Calculated properties

According to r2SCAN-D4//ωB97X-D3(BJ), the gas-phase dissociative ionization e⁻ + Rh(EtCp)(CO) → Rh(EtCp)⁺ + CO + 2 e⁻ (remark: not checked against measurements; a ground state's spin is unsure) has a thermochemical threshold energy at 0 K of 8.60 eV. According to B2GP-PLYP-D3(BJ)//ωB97X-D3(BJ), MnO(g) + e⁻ → Mn(g) + O⁻(g) (remark: not checked against measurements) has a thermochemical threshold energy at 0 K of 1.84 eV. According to B2GP-PLYP-D3(BJ)//ωB97X-D3(BJ), the gas-phase dissociative electron attachment e⁻ + AsH2Br → AsH2 + Br⁻ (remark: not checked against measurements) has a thermochemical threshold energy at 0 K of -0.67 eV. At the r2SCAN-D4//ωB97X-D3(BJ) level, the gas-phase dissociative electron attachment e⁻ + P(vinyl) → P⁻ + C2H3 (remark: not checked against measurements) shows a thermochemical threshold energy at 0 K of 2.71 eV. According to B2GP-PLYP-D3(BJ)//ωB97X-D3(BJ), dissociative electron attachment to gas-phase CoHF₂ yielding CoF₂⁻ + H (remark: not checked against measurements; spin-contaminated) has a thermochemical threshold energy at 0 K of -0.78 eV. At the CCSD(T)//ωB97X-D3(BJ) level, the gas-phase dissociative electron attachment e⁻ + GeMe2F2 → GeMe2F + F⁻ (remark: not checked against measurements) shows a thermochemical threshold energy at 0 K of 2.47 eV. According to r2SCAN-D4//ωB97X-D3(BJ), the gas-phase electron-impact dissociative ionization e + WF₃Cl → WF₂Cl⁺ + F + 2e (remark: not checked against measurements; a ground state's spin is unsure) has a thermochemical threshold energy at 0 K of 13.56 eV. At the PBE0-D3(BJ)//ωB97X-D3(BJ) level, the gas-phase dissociative ionization e⁻ + Ga(vinyl)3 → Ga(vinyl)2 + C2H3⁺ + 2 e⁻ (remark: not checked against measurements) shows a thermochemical threshold energy at 0 K of 12.22 eV. At the B2GP-PLYP-D3(BJ)//ωB97X-D3(BJ) level, the gas-phase ion-pair dissociation e⁻ + WHF₂ → WHF⁺ + F⁻ + e⁻ (remark: not checked against measurements; a ground state's spin is unsure) shows a thermochemical threshold energy at 0 K of 10.79 eV. At the ωB97M-V//ωB97X-D3(BJ) level, the gas-phase dissociative electron attachment e⁻ + Ta(NEt)F3 → TaF3 + NEt⁻ (remark: not checked against measurements) shows a thermochemical threshold energy at 0 K of 5.41 eV. According to r2SCAN-D4//ωB97X-D3(BJ), dissociative electron attachment to gas-phase AsH₂I yielding H⁻ and AsHI (remark: not checked against measurements) has a thermochemical threshold energy at 0 K of 2.15 eV. According to PBE0-D3(BJ)//ωB97X-D3(BJ), gas-phase formation of the bare Ta⁺ ion via e⁻ + Ta(SH) → Ta⁺ + SH + 2e⁻ (remark: not checked against measurements; a ground state's spin is unsure; an atom's spin-orbit lowering may be too small) has a thermochemical threshold energy at 0 K of 10.81 eV.